Simulation summary

r2SCAN on HSE06 geometries run on monoclinic hafnium dioxide in P21/c, Zr_Hf-La_Hf associate, charge +1, spin 1, about C1 symmetry, nucleus: Hf with 7 O at 2.02 to 2.45 Å, 5.06 Å from the atom with the most spin (remark: the isotropic part lacks core polarization) finished: ¹⁷⁷Hf Fermi contact hyperfine interaction = -9.67 MHz, axial part (A∥ − A_iso)/2 of the ¹⁷⁷Hf hyperfine tensor = -0.43 MHz
r2SCAN on HSE06 geometries run on HfSiO4 in I41/amd, Al on Si's site next to B on Si's site, charge -1, spin 1/2, about Cs symmetry, nucleus: Hf with 8 O at 2.08 to 2.36 Å, 2.36 Å from the atom with the most spin (remark: the isotropic part lacks core polarization) finished: ¹⁷⁷Hf Fermi contact hyperfine interaction = -10.3 MHz, axial part (A∥ − A_iso)/2 of the ¹⁷⁷Hf hyperfine tensor = -0.49 MHz